crystal  space group  system  theory  result
Mn2TiGe  Fm-3m  double counting: fixed, bands: r2scan, kelvin: 600  r²SCAN+DMFT at 600 K with a fixed double counting  resistivity change with the assumed scattering rate scaled by 0.1 23 %; electronic thermal conductivity κe in the paramagnetic state at 600 K from DMFT 8.3 W/(m K)
TiV3Mn6Fe8Si6  Pmmm  double counting: fixed, bands: r2scan, kelvin: 600  r²SCAN+DMFT at 600 K with a fixed double counting  resistivity change with the assumed scattering rate scaled by 0.1 12 %; paramagnetic PF (DMFT, 600 K) 8.8 μW/(cm K²); electronic thermal conductivity κe in the paramagnetic state at 600 K from DMFT 1.8 W/(m K)
MnFeN2  P-4m2  j: 1.15, double counting: fixed, bands: r2scan, kelvin: 600  r²SCAN+DMFT at 600 K with J = 1.15 eV and a fixed double counting  resistivity change with the assumed scattering rate scaled by 0.1 2 %; paramagnetic PF (DMFT, 600 K) 0.2 μW/(cm K²); electronic thermal conductivity κe in the paramagnetic state at 600 K from DMFT 7.2 W/(m K)
SrMn2GaAs3  R3m  double counting: fixed, bands: r2scan, kelvin: 600  r²SCAN+DMFT at 600 K with a fixed double counting  resistivity change with the assumed scattering rate scaled by 0.1 59 %
Fe3Co3Rh2  P4/mmm  double counting: fixed, bands: r2scan, kelvin: 600  r²SCAN+DMFT at 600 K with a fixed double counting  resistivity change with the assumed scattering rate scaled by 0.1 9 %; paramagnetic PF (DMFT, 600 K) 0.0 μW/(cm K²); electronic contribution to the thermal conductivity at 600 K (DMFT) 21.0 W/(m K)
Cr3Al2Ge4  I4/mmm  -  r²SCAN+DMFT at 600 K with a fixed double counting  resistivity change with the assumed scattering rate scaled by 0.1 6 %; paramagnetic PF (DMFT, 600 K) 0.1 μW/(cm K²); electronic thermal conductivity κe in the paramagnetic state at 600 K from DMFT 15.7 W/(m K)
Mn2Fe2AsSe2  P2_1/m  double counting: fixed, bands: r2scan, kelvin: 600  r²SCAN+DMFT at 600 K with a fixed double counting  resistivity change with the assumed scattering rate scaled by 0.1 2 %; paramagnetic PF (DMFT, 600 K) 1.2 μW/(cm K²); electronic thermal conductivity κe in the paramagnetic state at 600 K from DMFT 2.9 W/(m K)
Mn5Fe2H13  R3m  double counting: fixed, bands: r2scan, kelvin: 600  r²SCAN+DMFT at 600 K with a fixed double counting  resistivity change with the assumed scattering rate scaled by 0.1 0.00 %; paramagnetic PF (DMFT, 600 K) 14.0 μW/(cm K²); electronic thermal conductivity κe in the paramagnetic state at 600 K from DMFT 1.3 W/(m K)
CrZn7  Fm-3m  double counting: fixed, bands: r2scan, kelvin: 600  r²SCAN+DMFT at 600 K with a fixed double counting  resistivity change with the assumed scattering rate scaled by 0.1 37 %; electronic thermal conductivity κe in the paramagnetic state at 600 K from DMFT 17.2 W/(m K)
MnFeSi4  Cmce  double counting: fixed, bands: r2scan, kelvin: 600  r²SCAN+DMFT at 600 K with a fixed double counting  resistivity change with the assumed scattering rate scaled by 0.1 29 %; electronic thermal conductivity κe in the paramagnetic state at 600 K from DMFT 2.6 W/(m K)
Tb5Fe12As7  P4/mmm  double counting: fixed, bands: r2scan, kelvin: 600  r²SCAN+DMFT at 600 K with a fixed double counting  resistivity change with the assumed scattering rate scaled by 0.1 17 %; paramagnetic PF (DMFT, 600 K) 0.1 μW/(cm K²); electronic thermal conductivity κe in the paramagnetic state at 600 K from DMFT 6.1 W/(m K)
CaLa3Rh4O14  R-3m  double counting: fixed, bands: r2scan, kelvin: 600  r²SCAN+DMFT at 600 K with a fixed double counting  resistivity change with the assumed scattering rate scaled by 0.1 45 %; electronic thermal conductivity κe in the paramagnetic state at 600 K from DMFT 4.0 W/(m K)